tetragonal Ta₂MnPd₉ [#139], uniaxial strain ε = -1.2% along [100]
functional: MACE-MPA-0 (machine-learned potential)
remark: not the ground state
strain-induced change in total energy: 1.887 meV per atom
σ (uniaxial, tension positive): -3.330 GPa

orthorhombic Ti₃Co₅Al₄ [#25], +3% isotropic strain within the (010) plane
functional: PET-OMat-S (machine-learned potential)
strain-induced change in total energy: 15.93 meV per atom
avg. in-plane stress (+ = tension): 5.925 GPa

monoclinic Pd₃Si₄ [#12], +3% isotropic strain within the (100) plane
functional: r2SCAN
remark: doubtful
strain-induced change in total energy: 20.05 meV per atom

chalcopyrite MgSiN2 [I-42d], -2.4% biaxial strain in the (001) plane
functional: PET-OMAD-S (machine-learned potential)
strain-induced change in total energy: 6.560 meV per atom
avg. in-plane stress (+ = tension): -4.228 GPa

trigonal MgCd₃SeTe₃ [#156], -2.4% isotropic strain within the (0001) plane
functional: LDA
strain-induced change in total energy: 10.14 meV per atom
avg. in-plane stress (+ = tension): -1.912 GPa

tetragonal tungstic oxide [#130], uniaxial strain ε = +1.2% along [100]
functional: PBEsol
strain-induced change in total energy: 1.376 meV per atom
σ (uniaxial, tension positive): 2.682 GPa

monoclinic HfS₃ (hafnium trisulphide) [#11], uniaxial strain ε = +3% along [100]
functional: PET-OMAD-S+D3(BJ) (machine-learned potential)
strain-induced change in total energy: 6.174 meV per atom
σ (uniaxial, tension positive): 3.359 GPa

tetragonal Y₄HfRh₅ [#123], uniaxial strain ε = +1.5% along [001]
functional: r2SCAN
remark: doubtful
strain-induced change in total energy: 2.188 meV per atom

rhombohedral NaLiGeTeO₆ [#146], -1% isotropic strain within the (0001) plane
functional: PBEsol
strain-induced change in total energy: 2.637 meV per atom
avg. in-plane stress (+ = tension): -3.304 GPa

orthorhombic RuIrO₄ [#31], -1.2% isotropic strain within the (001) plane
functional: SevenNet-0 (machine-learned potential)
strain-induced change in total energy: 1.870 meV per atom
avg. in-plane stress (+ = tension): -2.224 GPa

tetragonal CaAg₂GeS₄ [#121], uniaxial strain ε = -0.5% along [001]
functional: PET-MAD-S 1.6 (machine-learned potential)
strain-induced change in total energy: 0.094 meV per atom
σ (uniaxial, tension positive): -0.284 GPa

Cs2TlCl5 [I4mm], +0.75% uniaxial strain along [110]
functional: PET-OMat-S (machine-learned potential)
strain-induced change in total energy: 0.025 meV per atom
σ (uniaxial, tension positive): 0.037 GPa